Calculated properties

With RPBE//rev-vdW-DF2, we obtain for CH3C(CH)N on Cu(111) (remark: the same calculation in rev-vdW-DF2 missed its lab check) a formation energy taking CH4(g), NH3(g) and H2(g) as reference states of 5.88 eV.
Calculations on AlH(N(CH3)3) adsorbed on Ni(111) with r2SCAN+rVV10//rev-vdW-DF2 (remark: the same calculation in rev-vdW-DF2 missed its lab check; some starts fell apart, so it may be short-lived) yield a formation energy w.r.t. Al(s) + CH4(g) + NH3(g) + H2(g) of 0.59 eV.
Calculations on Mo(OH) adsorbed on tetragonal MoSi2(110) with mixed Mo/Si termination with rev-vdW-DF2 (remark: this method missed its lab check) yield an energy of formation from Mo(s), H2O(g) and H2(g) of 0.41 eV.
With r2SCAN+rVV10//rev-vdW-DF2, we obtain for adsorbed Ir(CH2CHCH)(CO)3 on the Si-terminated (011) facet of IrSi (axes chosen so that b < a < c) (remark: the same calculation in rev-vdW-DF2 missed its lab check; some starts fell apart, so it may be short-lived) a formation energy w.r.t. Ir(s) + CH4(g) + H2O(g) + H2(g) of 8.29 eV.
Calculations on interstitial C near the interface of SiO2 on 4H-SiC(11-20) (0.8 Å into the amorphous SiO2 from interface 1, bonded to 1 C + 1 O at charge +2, bonded to 1 C + 1 O + 1 Si at charge 0, Fermi level at the VBM of 4H-SiC, against graphite) with r2SCAN meta-GGA (remark: one site in one model; not checked against measurements) yield a defect formation energy in charge state +2 of -0.74 eV, a defect formation energy in charge state +1 of 0.84 eV and a defect formation energy in charge state 0 of 1.12 eV.
With RPBE//rev-vdW-DF2, we obtain for AlH2 on Pt(111) (remark: the same calculation in rev-vdW-DF2 missed its lab check; a bond is so stretched that an adsorbate may be little more than its pieces) a formation energy referenced to solid aluminum and H2 gas of -1.41 eV.
Calculations on atomic N on F-precovered Rh(111) (11.9 F/nm²) (1.01 nm² cell) with RPBE//rev-vdW-DF2 (remark: the same calculation in rev-vdW-DF2 missed its lab check on clean surfaces) yield a formation energy w.r.t. NH3(g) + H2(g) of 1.69 eV and a change in adsorption energy relative to the clean surface (positive = weaker binding) of 0.92 eV.
With optB88-vdW//rev-vdW-DF2, we obtain for star-C4 adsorbed on Mo(321) (star-C4: three bare carbon atoms around a fourth) (remark: the same calculation in rev-vdW-DF2 missed its lab check) a formation energy w.r.t. CH4(g) + H2(g) of 5.55 eV.
Calculations on CH2CNCH2 adsorbed on Al/Rh-terminated RhAl(110) with rev-vdW-DF2 (remark: this method missed its lab check) yield a formation energy taking CH4(g), NH3(g) and H2(g) as reference states of 3.79 eV.
Calculations on CH3CH2CH2CH on Si-terminated Mo3Si(110) with r2SCAN+rVV10//rev-vdW-DF2 (remark: the same calculation in rev-vdW-DF2 missed its lab check) yield a formation energy w.r.t. CH4(g) + H2(g) of 2.95 eV.
Calculations on F on O's site in amorphous In-Ga-Zn oxide (In:Ga:Zn = 3:2:1) (at an O site originally bonded to Ga at 1.98 Å, Ga at 2.11 Å, In at 2.12 Å, In at 2.19 Å, Fermi level at the conduction band minimum, against ½F2 and ½O2) with DD-PBE0 (remark: a learned potential made the glass; not checked against measurements; one site in one model) yield a formation energy in charge state +1 of -0.53 eV and a formation energy in charge state -1 of 0.74 eV.
Calculations on Ru(PhEt) adsorbed on Ru(0001) (PhEt: ethylbenzene) with RPBE//rev-vdW-DF2 (remark: the same calculation in rev-vdW-DF2 missed its lab check) yield an energy of formation from Ru(s), CH4(g) and H2(g) of 8.86 eV.